{"compound": "bare MgO(100)", "system": "ligand transfer O* + BF3 → O-BF2* + F*, which hands F to a top Mg atom (originally bonded to 5 O), 1.41 nm² cell", "method": "r²SCAN+rVV10", "remark": "the saddle may be that of another motion", "F-Mg separation at the saddle point (bond formed in the reaction) [Å]": 2.01, "B-O separation at the saddle point (bond formed in the reaction) [Å]": 1.34, "interatomic B-F distance in the activated complex (bond cleaved by the reaction) [Å]": 3.90, "lower bound on the imaginary frequency of the transition state [cm⁻¹]": 33}
{"compound": "α-Al2O3", "space_group": "R-3c, no. 167", "system": "aluminum-site magnesium adjacent to aluminum-site zinc, charge -1, spin 1/2, about C1 symmetry, nucleus: O with 3 Al at 1.83 to 1.96 Å and 1 Zn at 2.12 Å, 2.52 Å from the atom with the most spin", "method": "HSE06", "remark": "HSE06, which gave the structure, may spread the hole too far", "¹⁷O A_iso [MHz]": -9.41, "anisotropic part b of the ¹⁷O hyperfine interaction (A∥ = a_iso + 2b) [MHz]": -13.0, "¹⁷O quadrupole coupling constant [MHz]": 1.76, "quadrupole asymmetry parameter": 0.50, "spin density integrated over the atom's Voronoi cell [electrons]": 0.074, "integrated s spin density inside the atomic PAW sphere [electrons]": 0.002}
{"compound": "an O vacancy near the interface of amorphous SiO2 on monolayer MoS2", "system": "4.0 Å into the amorphous SiO2 from interface 2, at a site bonded to 2 Si", "method": "TASK", "remark": "one site in one model; the same calculation in HSE06 missed its lab check", "effective Hubbard correlation energy U of the defect at charge +1 [eV]": -0.06}
{"compound": "an O vacancy with added F near the interface of amorphous HfO2 on monolayer WS2", "system": "1.1 Å into the amorphous HfO2 from interface 1", "method": "HSE06+D3(BJ)", "remark": "one site in one model; shallow levels aren't counted", "stable charge state q for all Fermi levels in the gap of the WS2 monolayer [e]": 1}
{"compound": "4H-SiC", "space_group": "P63mc, no. 186", "system": "carbon-site chlorine adjacent to a vacant carbon site, 4H polytype, charge +3, on the C site with 4 Si at 1.89 Å and the C site with 4 Si at 1.88 to 1.90 Å, atom: C with 4 Si at 1.82 to 1.91 Å, 3.1 Å from the defect", "method": "r²SCAN ΔSCF", "remark": "such values missed their lab check", "ΔEB(C 1s) relative to the same site in the perfect lattice [eV]": 1.45, "C 1s core-level binding energy shift relative to the average over C sites in the perfect crystal [eV]": 1.42, "initial-state contribution to the C 1s core-level shift relative to the same site in the perfect crystal [eV]": 1.54, "ΔEB(C 1s) due to final-state effects (vs. the same site in the pristine host) [eV]": -0.09}
{"compound": "Me-amd adsorbed on Al/Ru-terminated RuAl(110)", "system": "Me-amd: N,N'-dimethylacetamidinate", "method": "RPBE//rev-vdW-DF2", "remark": "the same calculation in rev-vdW-DF2 missed its lab check", "E_f [CH4(g)/NH3(g)/H2(g) reference] [eV]": 4.84}
{"compound": "BAs (F-43m) with Zn on 3.12% of the B sites (1.1×10²¹ cm⁻³)", "system": "periodic array of neutral dopants, at the undoped r2SCAN lattice, no spin-orbit coupling", "method": "HSE06 on r²SCAN geometries", "remark": "not checked against measurements", "valence band maximum relative to the Fermi level in the undoped crystal with the same hole density and a uniform neutralising background [eV]": 0.392}
{"compound": "As-substituted GaN (P63mc, N-site dopant fraction 2.78%, dopant concentration 1.2×10²¹ cm⁻³)", "system": "periodic array of neutral dopants, at the undoped r2SCAN lattice, no spin-orbit coupling", "method": "r²SCAN", "remark": "not checked against measurements", "calculated host Eg without dopants [eV]": 2.327, "calculated energy gap between the highest occupied and lowest unoccupied bands of the doped cell on the k-point mesh [eV]": 1.848}
{"compound": "Os", "space_group": "P63/mmc, no. 194", "system": "Ta replacing Os at the I2 fault, (0001) plane,", "method": "RPBE on r²SCAN geometries", "remark": "not checked against measurements", "E_seg at the site nearest the fault plane, negative for binding [eV]": -0.295}
{"compound": "complexation equilibrium [Ge(H2O)4]²⁺ + C4H4O6²⁻ ⇌ [Ge(C4H4O6)(H2O)] + 3 H2O in water", "system": "ligand, in any protonation state: L-tartrate", "method": "ωB97M-V/SMD//B3LYP-D4 with 12 explicit outer waters", "remark": "this method missed its lab check; the method's mean absolute error on like measurements is 2.5 log units", "log K for binding at 25 °C": 12.9, "standard Gibbs free energy of reaction at 25 °C [kJ mol⁻¹]": -73.6}
{"compound": "vacant oxygen site near the boundary between the Al2O3 overlayer and indium-terminated InAs(001)", "system": "1.8 Å into the amorphous Al2O3 from interface 2, the lower cation-terminated (001) face of InAs against Al2O3, at a site bonded to 3 Al, Fermi level at the VBM of InAs, against O2 molecules", "method": "HISS", "remark": "one site in one model; the defect moves or rebonds away from this site; not converged with the cell's size; a lower structure may be missing; not checked against measurements", "ΔEf, charge state +2 [eV]": 0.72}
{"compound": "amorphous 5:1:6 indium-gallium-zinc oxide", "system": "Zn atom (with a share of the trapped electrons; neighbours O at 1.95, 1.96 and 2.05 Å; nearest metal Ga at 2.65 Å; 1.91 Å from the defect) at an O vacancy holding one H (charge -1; as H on metal; the missing O was bonded to 1 In, 1 Ga and 2 Zn; nearest metals Ga at 1.5 Å, Zn at 1.9 Å, In at 2.0 Å, Zn at 2.7 Å and Zn at 2.8 Å)", "method": "HSE06 ΔSCF on r²SCAN geometries", "remark": "not checked against measurements; a learned potential made the glass; it may ionize in a larger cell; metals trap two of the electrons, and in HSE06 such forms are almost never as stable as charge +1; without the cell's charged background, about 0.2 eV higher per unit of positive charge", "zinc 2p core-level binding energy minus its mean value in the film without defects [eV]": 0.25}
{"compound": "Al(CH3)2Cl* + CuCl* → Al(CH3)2Cl2* + Cu* on Al/Cu-terminated θ-CuAl2(101)", "method": "harmonic transition-state theory on rev-vdW-DF2", "remark": "this method missed its lab check on barriers; the surface itself rearranges; the path's real top is probably higher; only an estimate, as no saddle converged", "log₁₀(k1/s⁻¹), forward step, per site with θ = 1 for each adsorbed reactant, T = 200 °C": 7.3, "log₁₀(k1/s⁻¹), forward step, per site with θ = 1 for each adsorbed reactant, T = 300 °C": 8.1, "log₁₀(k1/s⁻¹), forward step, per site with θ = 1 for each adsorbed reactant, T = 400 °C": 8.7, "log10 of the reverse rate constant in s⁻¹ at 300 °C, per site at unit coverages": 10.0}
{"compound": "wurtzite GaN", "space_group": "P63mc", "system": "Sr on Ga's site, charge +1, spin 1, about Cs symmetry, nucleus: Ga with 4 N at 1.93 to 1.95 Å, 3.33 Å from the atom with the most spin, mean of 2 alike", "method": "DD-PBE0 on HSE06 geometries", "remark": "the isotropic part lacks core polarization", "Fermi contact term for ⁶⁹Ga [MHz]": -4.99, "b(⁶⁹Ga) (axial hf term, A∥ = a + 2b) [MHz]": 0.28}
{"compound": "SiO2 on Si0.5Ge0.5(001) strained to Si", "system": "Si dangling bond (backed by two Si and one Ge, a centre of the Pb family) near the interface, 0.9 Å into the Si0.5Ge0.5 from interface 1, total charge 0, reaction: Si-H + HF → Si-F + H2", "method": "r²SCAN + harmonic transition-state theory", "remark": "one path at one site in one model; only H's modes are counted; no tunnelling; not checked against measurements", "kf,H/kf,D at 125 °C": 3.4, "kf,H/kf,D at 400 °C": 2.3}
{"compound": "oxidative addition reaction RhCl(PF3) + SiHCl3 → RhH(SiCl3)Cl(PF3) in the gas phase", "method": "ωB97X-D3(BJ)", "Si···H distance for the cleaved bond in the product [Å]": 2.56, "Mayer bond index for the cleaved Si-H bond in the product": 0.06, "product Rh-Si bond length (bond formed by the reaction) [Å]": 2.23, "Mayer bond order of the new Rh-Si bond in the product": 1.11, "product Rh-H bond length (bond formed by the reaction) [Å]": 1.51, "Mayer bond order of the new Rh-H bond in the product": 0.91}
{"compound": "Ru(EtCp)2 adsorbed on bare β-Si3N4(0001)", "system": "coverage 0.67 per nm², intact", "method": "r²SCAN+rVV10", "remark": "partly dissociated, with a bond stretched by over 18%; the surface is metastable, as it has a lower form", "shortest bond from adsorbate Ru to surface Si [Å]": 2.36, "shortest bond from adsorbate Ru to surface N [Å]": 2.18, "shortest bond from adsorbate C to surface Si [Å]": 1.90, "shortest bond from adsorbate C to surface N [Å]": 1.47, "largest Δd(Ru-C) on adsorption [Å]": 1.737, "largest change in C–C bond distance upon adsorption [Å]": 0.137}
{"compound": "ZrB2", "space_group": "P6/mmm", "system": "Na on Zr's site, rich limits set by the pure elements or spontaneous vacancies, ignoring other compounds", "method": "r²SCAN", "remark": "not checked against measurements; may not be converged with the cell's size", "solution energy of Na under Zr-rich conditions, relative to bulk Na [eV]": 4.12, "solution energy of Na under B-rich conditions, relative to bulk Na [eV]": 0.92}
{"compound": "Ta-site Be in amorphous Ta50Si20N30", "system": "mean over sites", "method": "RPBE on r²SCAN geometries", "remark": "not checked against measurements; a learned potential made the glass; some hops differ from the host atom's; only 2 sites gave a value; sites were chosen for an easy hop of the host's atom", "energy gained on bringing a Ta vacancy from far away to a neighbouring site [eV]": -0.21, "ΔEa vs Ta self-diffusion, vacancy hop (barrier difference − binding) [eV]": -1.19}
{"compound": "the gas-phase dissociative electron attachment e⁻ + VCl3(NMe2) → VCl2(NMe2)⁻ + Cl", "method": "CCSD(T)//ωB97X-D3(BJ)", "remark": "not checked against measurements; some of this molecule's thresholds have a large triples correction; spin-contaminated", "thermochemical threshold at 0 K [eV]": 1.78}
{"compound": "amorphous 2:3:1 indium-gallium-zinc oxide", "system": "In atom (bonded to 5 O; 3.22 Å from the defect) at interstitial H (charge +1; as a hydroxyl; nearest metals Ga at 2.3 Å, Ga at 2.6 Å, In at 2.6 Å, In at 3.0 Å and Ga at 3.0 Å)", "method": "r²SCAN", "remark": "such values missed their lab check, which had only other elements; a learned potential made the glass", "¹¹⁵In quadrupolar coupling constant C_Q [MHz]": 167, "η (EFG)": 0.87}
{"compound": "cubic Y2O3", "space_group": "Ia-3, no. 206", "system": "yttrium-site zinc, charge 0, spin 1/2, on the Y site with 6 O at a mean 2.28 Å, about C1 symmetry, nucleus: Y with 6 O at 2.25 to 2.29 Å, 2.26 Å from the atom with the most spin", "method": "PBEsol on HSE06 geometries", "remark": "a lower, rearranged state exists; the isotropic part lacks core polarization", "isotropic HFCC of ⁸⁹Y [MHz]": 7.02, "Y-89 axial HFCC b (A∥ = a_iso + 2b) [MHz]": -0.21}
{"compound": "aqueous Si–N hydrolysis of the SiF3-NHSiH3 cluster model of SiN_x with water as the attacking species", "system": "4 further explicit waters, in pure water, associative path", "method": "ωB97M-V/C-PCM//B3LYP-D4", "remark": "this method missed its lab check; the change with temperature is unreliable; rough, as its top isn't a saddle; ωB97M-V's Si-N barriers are far below those from measured etch rates", "log₁₀(k_TST/s⁻¹) per bond (pure H₂O, 80 °C)": 6.9, "log₁₀(k_TST/s⁻¹) per bond (pure H₂O, 160 °C)": 6.4}
{"compound": "NbSi2", "space_group": "P6222, no. 180", "system": "freestanding 1.2 nm (10-10) film, 17 atomic layers, both faces Si-terminated and cut 0.66 Å above the next Si layer", "method": "r²SCAN", "relaxed d_1,2 (top layer = 1) [Å]": 0.517, "relaxed d_2,3 (top layer = 1) [Å]": 0.599, "relaxed d_3,4 (top layer = 1) [Å]": 0.713}
{"compound": "the aqueous cleavage of the In-As bond of In(OH)2(H2O)-AsH2 (a cluster model of InAs) by HF", "system": "no further explicit waters, etchant at 1 mol/L, a path on which the metal first binds the new group", "method": "r²SCAN-D4/SMD//B3LYP-D4", "remark": "this method missed its lab check; includes the metal's uptake of water; the metal may hold too few waters", "ΔG of the reactant complex vs. separated reactants (25 °C) [kJ mol⁻¹]": -37.5, "relative Gibbs energy of transition state 1 with respect to the separated reactants, 2 H transfers, at 25 °C [kJ mol⁻¹]": 52.4, "relative Gibbs free energy of INT1 vs. separated reactants (bond intact, no new non-water group on the metal, 25 °C) [kJ mol⁻¹]": 20.2, "G(TS2) − G(separated reactants) for the In–F bond-forming and H-transfer step at 25 °C [kJ mol⁻¹]": 41.5, "relative Gibbs energy ΔG of INT2 (bond uncleaved, incoming non-water group bound to the metal, 25 °C, separated reactants as zero) [kJ mol⁻¹]": 4.0, "ΔG of the product complex vs. separated reactants (25 °C) [kJ mol⁻¹]": 20.8}
{"compound": "B adatom overlayer on Ir(100)", "system": "1.19 nm² cell", "method": "rev-vdW-DF2", "remark": "lies above a mixture of thinner and denser layers in rev-vdW-DF2", "work function of the adsorbate-covered surface at 10.1 per nm² [eV]": 5.25, "average net Bader charge on each adsorbate at 10.1 nm^-2 [e]": 0.31}
{"compound": "NiAl", "space_group": "Pm-3m, no. 221", "system": "random substitution of aluminum by sulfur, 2.8 per 100 lattice sites, or 6% of the Al sites, atoms at rest, averaged over directions", "method": "r²SCAN + Kubo-Greenwood on PBEsol geometries", "electrical resistivity in the T → 0 limit [uOhm cm]": 22.5, "residual electrical resistivity normalized by defect concentration [μΩ cm per % of sites]": 8.0}
{"compound": "V_O–2H complex near the Al2O3/GaN(0001) interface", "system": "4.8 Å into the amorphous Al2O3 from interface 1, the Ga face, (0001), of GaN against Al2O3", "method": "r²SCAN", "remark": "one site in one model; not checked against measurements", "binding energy (positive if bound) relative to 2 separate atoms of interstitial H 5.1 Å into the amorphous Al2O3 (Fermi level at the CBM of GaN) [eV]": 0.70}
{"compound": "the reaction CH3C(CH2)NCH2* → CH3C(CH2)NCH* + H* on Ni/Si-terminated NiSi(010) (axes b < a < c)", "method": "optB88-vdW//rev-vdW-DF2", "remark": "not checked against measurements", "reaction energy at infinite separation of the adsorbed species [eV]": 0.59}
{"compound": "amorphous Ga-Zn-O with Ga:Zn = 5:1", "system": "O atom (neighbours Ga at 1.84 Å (which has 5 O), Ga at 1.85 Å (4 O), Ga at 1.94 Å (5 O), Ga at 2.30 Å (5 O)), defect-free, quenched sample 2, 1 eV broadening, energy scale calibrated to ZnO's measured peak", "method": "r²SCAN with a full core hole", "remark": "not checked against measurements; a learned potential made the glass", "σ_peak (O K-edge absorption, 1st of 4 peaks) [Mb]": 1.16, "O K-edge XAS peak cross-section (peak 2 of 4) [Mb]": 1.01, "σ_peak (O K-edge XAS, peak 3 of 4) [Mb]": 0.66, "O K-edge absorption cross section at the 4th of 4 peaks [Mb]": 0.44}
{"compound": "fcc Rh symmetric tilt Σ5 (310)/[001] GB with In solute", "system": "one solute atom per 0.91 nm²", "method": "r²SCAN", "remark": "not checked against measurements", "E_seg^FS (substitutional site in bulk Rh → most stable site on either fracture surface, negative = bound) [eV]": -1.71}
{"compound": "zircon (ZrSiO4)", "system": "silver at an interstitial site", "method": "DD-RSH-CAM", "d_min(Ag–O), q = +3 [Å]": 1.90, "d_min(Ag–O), q = +2 [Å]": 2.01, "d_min(Ag–O), q = +1 [Å]": 2.12, "d_min(Ag–O), q = 0 [Å]": 2.14, "d_min(Ag–O), q = -1 [Å]": 2.25}